hybrid DFT (HSE06) gives MnAl2Ge [Cmcm, no. 63] a theoretical energy gap of 0.00 eV.

hybrid DFT (HSE06) gives RbK2Mn2F7 [I4/mmm, no. 139] a theoretical energy gap of 5.14 eV.

hybrid DFT (HSE06) predicts that CaPTe3 [P21/c, no. 14] has a theoretical energy gap of 1.77 eV.

hybrid DFT (HSE06) gives C2H8CdCl2N4S2 [Pmn21, no. 31] a theoretical energy gap of 4.63 eV.

hybrid DFT (HSE06) gives CdSb2O4 [C2/m] a theoretical energy gap of 3.37 eV.

hybrid DFT (HSE06) gives C9H12ClN [P-1, no. 2] a theoretical energy gap of 3.91 eV.

hybrid DFT (HSE06) gives GdYPI2 [P3m1, no. 156] a theoretical energy gap of 0.00 eV.

hybrid DFT (HSE06) gives Sr2InSbTe5 [Cmc21, no. 36] a theoretical energy gap of 1.17 eV.

DFT (r2SCAN) gives Zr2VSe4 [C2/m, no. 12] a theoretical energy gap of 0.00 eV.

In the lab, GeSe (Pnma) shows a band gap of 1.08 eV (indirect). hybrid DFT (HSE06) predicts that GeSe [Cmcm, no. 63] has a theoretical energy gap of 0.79 eV.

r2SCAN+U predicts that LiIn2NpBr6 [P21/c] has a theoretical energy gap of 2.74 eV.

GW (G0W0@r2SCAN) gives Ca2PdO4 [Pbam, no. 55] a theoretical energy gap of 2.53 eV.

DFT (r2SCAN) gives L10 VPt a theoretical energy gap of 0.00 eV.

DFT (r2SCAN) gives Hf5Zn4In [P4/mmm] a theoretical energy gap of 0.00 eV.

hybrid DFT (HSE06) gives Rb2NpI5Cl [I4mm] a theoretical energy gap of 2.16 eV.

DFT (r2SCAN) gives Hf2Fe [I4/mcm, no. 140] a theoretical energy gap of 0.00 eV.

hybrid DFT (HSE06) gives Al3BC3 [P63/mmc, no. 194] a theoretical energy gap of 2.63 eV.

DFT (r2SCAN) gives Cm2PoO2 [I4/mmm, no. 139] a theoretical energy gap of 1.15 eV.

r2SCAN+rVV10 predicts that C5H9FN2O3 [P212121, no. 19] has a theoretical energy gap of 5.03 eV.

hybrid DFT (HSE06) predicts that alpha-Mn2GeO4 has a theoretical energy gap of 2.89 eV.

hybrid DFT (HSE06) predicts that Na4Si2S5 [P-1, no. 2] has a theoretical energy gap of 4.20 eV.

hybrid DFT (HSE06) gives Ag(C6H4N2)2(NO3) [C2] a theoretical energy gap of 3.12 eV.

DFT (r2SCAN) gives CaMg2Zn [Cmcm, no. 63] a theoretical energy gap of 0.00 eV.

hybrid DFT (HSE06) predicts that Cs3NaZn2F9 [P-3m1, no. 164] has a theoretical energy gap of 0.00 eV.